DFT results

Q: What does HSE give for the (100) GaCoFe surface in I4mm, tetragonal (5.7 Å film)?
A: The calculated band gap is 0.0 eV.

Task: estimate the WC result for the (11-20) surface of Cd2Zn3Se5 in R3m (6.1 Å film).
Answer: calculated band gap 1.9 eV

Q: What does HSE give for the (100) perovskite GaYO$_{3}$ surface (11.1 Å film)?
A: The calculated band gap is 4.4 eV.

Task: estimate the TM result for a (110)-oriented slab of ZnAu$_{2}$Ni (about 8 Å thick).
Answer: calculated band gap 0.0 eV

Q: What does HSE give for the (101) Ru$_{4}$MoHf$_{5}$ surface in P4/mmm, tetragonal (12.6 Å film)?
A: The calculated band gap is 0.0 eV.

Task: estimate the HSE result for GaNaSi in P6$_{3}$/mmc, hexagonal.
Answer: calculated band gap 0.7 eV

Q: What does HISS give for the (110) Al$_{4}$Ni$_{5}$Zr surface in P4/mmm, tetragonal (8.2 Å film)?
A: The calculated band gap is 0.0 eV.

Q: What does HSE give for a (110)-oriented slab of BiSnGa (about 12 Å thick, with In for the outermost Ga)?
A: The calculated band gap is 0.0 eV.

Task: estimate the HSE result for the (001) surface of Ni5Ga6 in Immm (17.8 Å film).
Answer: calculated band gap 0.0 eV

Task: estimate the HSE result for the (100) CuNi$_{2}$Hf surface in I4/mmm, tetragonal (3.8 Å film).
Answer: calculated band gap 0.0 eV

Task: estimate the HISS result for W$_{5}$Ta$_{6}$Ti in Immm, orthorhombic.
Answer: calculated band gap 0.0 eV

Task: estimate the HSE result for ordered Hg$_{0.5}$Zn$_{0.5}$S$_{0.25}$Te$_{0.75}$ in Cm, monoclinic.
Answer: calculated band gap 0.6 eV

Q: What does HSE03 give for the (111) InTi$_{3}$ surface in Pm-3m, cubic (11.9 Å film)?
A: The calculated band gap is 0.0 eV.

Task: estimate the rev-vdW-DF2 result for ordered V$_{2}$Se$_{0.25}$S$_{0.75}$ in I4mm, tetragonal.
Answer: calculated band gap 0.0 eV

Task: estimate the TASK result for RaPo in Fm-3m, cubic.
Answer: calculated band gap 3.3 eV

Task: estimate the GGA-PBEsol result for the (110) Cu$_{5}$Pd$_{4}$ surface in I4/mmm, tetragonal (5.7 Å film).
Answer: calculated band gap 0.0 eV

Task: estimate the GGA-PBEsol result for the (010) GaPd$_{2}$Pt$_{3}$ surface in C2/m, monoclinic (8.4 Å film).
Answer: calculated band gap 0.0 eV

Task: estimate the DFT-LDA result for Al$_{3}$PdCo$_{2}$Zr$_{3}$ in P-62m, hexagonal.
Answer: calculated band gap 0.0 eV

Q: What does rVV10 give for a sheet of HfPt3Se8 in C2/m (2 layers)?
A: The calculated band gap is 0.3 eV.

Q: What does HSE give for Cs4Rb4Te3Se in I4mm?
A: The calculated band gap is 2.6 eV.

Q: What does HSE give for the (11-20) ilmenite-type ZnSiO$_{3}$ surface in R-3, rhombohedral (9.5 Å film)?
A: The calculated band gap is 4.8 eV.

Q: What does r2SCAN+SOC give for the (100) surface of CaScTiPt2 in I-4m2 (6.6 Å film)?
A: The calculated band gap is 0.0 eV.

Task: estimate the HSE result for Ca$_{3}$SiO$_{4}$Br$_{2}$ in P-1, triclinic.
Answer: calculated band gap 5.8 eV

Task: estimate the GGA-PBEsol result for GdS$_{2}$ in P2$_{1}$/c, monoclinic.
Answer: calculated band gap 0.0 eV